DFT results

Task: estimate the r2SCAN result for arsenic substituting for nickel (AsNi) (11-fold site) in Ni2Ge (space group No. 194) (1-in-24 replacement) (remark: doubtful: it includes the strain energy of another functional's geometry).
Answer: substitution energy 2.73 eV

Task: estimate the r2SCAN result for boron substituting for gallium (BGa) (site 5 of 5) in Ga5AlAsSb5 (space group No. 6) (1-in-20 replacement).
Answer: substitution energy 2.30 eV

Q: What does HSE06 give for Hg substituting for Au in Zr2PdAu (space group P4/mmm) (1 in 8)?
A: The substitution energy is 0.60 eV.

Q: What does r2SCAN give for germanium substituting for bismuth (GeBi) in La3Sn4Bi (space group No. 140) (1-in-4 replacement)?
A: The substitution energy is 0.09 eV.

Q: What does HSE06 give for O substituting for N in V3Ga2N (space group P4132) (1 in 4) (remark: doubtful: it includes the strain energy of another functional's geometry)?
A: The substitution energy is -0.86 eV.

Task: estimate the PET-OMAD-S (machine-learned potential) result for tantalum substituting for titanium (TaTi) in TiNb2 (space group No. 139) (1-in-9 replacement).
Answer: substitution energy -0.13 eV

Task: estimate the HSE06+D3(BJ) result for cadmium substituting for indium (CdIn) in ordered In0.5Ga0.5Se (space group No. 51) (1-in-8 replacement) (remark: doubtful: it includes the strain energy of another functional's geometry).
Answer: substitution energy 1.06 eV

Task: estimate the PBEsol+SOC result for barium substituting for strontium (BaSr) in SrPd4Si (space group No. 51) (1-in-4 replacement).
Answer: substitution energy 0.33 eV

Task: estimate the SG4 result for hafnium substituting for rhodium (HfRh) in B2 RhIn (1-in-16 replacement).
Answer: substitution energy 1.26 eV

Q: What does r2SCAN give for germanium substituting for gallium (GeGa) in Ir2ZnGa (space group No. 225) (1-in-8 replacement)?
A: The substitution energy is 0.38 eV.

Task: estimate the PET-OMat-S (machine-learned potential) result for palladium substituting for gold (PdAu) (next to 2 In, 4 Mg and 3 Y) in Mg2Y3Au3In (space group No. 8) (1-in-9 replacement).
Answer: substitution energy -0.04 eV

Task: estimate the HSE06 result for Ge substituting for Bi (site 2 of 4) in SrLa2Bi9 (space group P4/mmm) (1 in 18).
Answer: substitution energy 0.58 eV